First-principles data

Within DFT-PBEsol, Ba5Hf4S13 (space group I4/mmm) is found to have an E_form of -1.9 eV per atom. Within vdW-DF3-opt2, MoSn3S7Te (space group P3m1) is found to have an E_form of -0.4 eV per atom. Within RPA@r2SCAN, SrHfSe3 (strontium hafnium selenide) (space group Amm2) is found to have an E_form of -1.6 eV per atom. Within hybrid DFT (HSE06), Ni5Cu7 (space group Cmmm) (remark: doubtful) is found to have an E_form of 0.0 eV per atom. Within hybrid DFT (HSE06), PbCd4S3Se2 (space group Imm2) is found to have an E_form of -0.7 eV per atom. Within DFT (r2SCAN), MgZn2O3 (space group I-4m2) (remark: doubtful: it includes the strain energy of another functional's geometry) is found to have an E_form of -2.1 eV per atom. K2ScH5 (space group P4/mmm) was studied in hybrid DFT (HSE06), where its E_form equals -0.3 eV per atom. Within DFT (LDA), Hf2ZrSe4Te2 (space group P-3m1) (remark: doubtful: it includes the strain energy of another functional's geometry) is found to have an E_form of -1.1 eV per atom. Within MACE-MPA-0 (machine-learned potential), TaNbCo3Al3 (space group P4mm) is found to have an E_form of -0.3 eV per atom. CaZnSn (space group P63/mmc) was studied in SG4, where its E_form equals -0.5 eV per atom. Within hybrid DFT (HSE06), InGaAl4N2P4 (space group Cm) is found to have an E_form of -0.6 eV per atom. Ni2In (space group Fd-3m) was studied in DFT-PBEsol, where its E_form equals -0.1 eV per atom. IrGeTe4 (space group P2/m) was studied in r2SCAN+rVV10, where its E_form equals -0.2 eV per atom. Within DFT (r2SCAN), TiCo2Al2 (space group R3m) (remark: doubtful: it includes the strain energy of another functional's geometry) is found to have an E_form of -0.1 eV per atom. Within DFT-PBEsol, HfPt6Al (space group Amm2) is found to have an E_form of -0.9 eV per atom. Within hybrid DFT (HSE06), AgGaGeSe4 (space group I-4) is found to have an E_form of -0.5 eV per atom. V2FeNi5 (space group Cmmm) was studied in DFT (r2SCAN) (remark: doubtful: it includes the strain energy of another functional's geometry), where its E_form equals -0.2 eV per atom. Within DFT (r2SCAN), Ni9GaGe2 (space group I4/mmm) (I4/mmm configuration, 56% heteroatomic pairs) is found to have an E_form of -0.3 eV per atom. Within DFT-PBEsol, Sc4RuAg3 (space group P4/mmm) is found to have an E_form of -0.4 eV per atom. LuCu6O8 (space group Fm-3m) was studied in DFT-PBEsol, where its E_form equals -1.1 eV per atom. CuAlS2 (copper aluminum disulfide) (space group P42/m) was studied in PBEsol+D3 (remark: doubtful: it includes the strain energy of another functional's geometry), where its E_form equals -0.7 eV per atom. Ba8Cu3Au3Zn2 (space group P1) was studied in optPBE-vdW (remark: doubtful: it includes the strain energy of another functional's geometry), where its E_form equals -0.4 eV per atom. Within DFT-PBEsol, Ba2MnSe4 (space group Fmmm) (remark: not the ground state) is found to have an E_form of -1.3 eV per atom. Within MACE-MPA-0 (machine-learned potential), Zr3PtNiMnAl3 (space group P-6) is found to have an E_form of -0.7 eV per atom. Zn3GaFeO6 (space group R3m) was studied in DFT (LDA) (remark: doubtful: it includes the strain energy of another functional's geometry), where its E_form equals -1.8 eV per atom. Ti6In2O (space group P-3m1) (starting from the P-3m1 structure) was studied in DFT (r2SCAN), where its E_form equals -0.8 eV per atom. In4B2N3As3 (space group P3m1) was studied in hybrid DFT (HSE06) (remark: doubtful: it includes the strain energy of another functional's geometry), where its E_form equals 0.4 eV per atom. FeIr4Mg3 (space group P4/mmm) was studied in DFT (LDA), where its E_form equals -0.2 eV per atom. Within WC, InCuO (space group P21/m) (remark: doubtful: it includes the strain energy of another functional's geometry) is found to have an E_form of -0.4 eV per atom. NbMoCo4 (space group F-43m) was studied in vdW-DF2, where its E_form equals -0.1 eV per atom. Within hybrid DFT (HSE06), Sc5Pt4Sn (space group P4/mmm) (remark: doubtful: it includes the strain energy of another functional's geometry) is found to have an E_form of -1.2 eV per atom. Within hybrid DFT (HSE06), ScAs (space group P63/mmc) is found to have an E_form of -1.5 eV per atom. Experimentally, ScAs (NaCl structure, Fm-3m) has a formation enthalpy of -65.2 kcal/mol.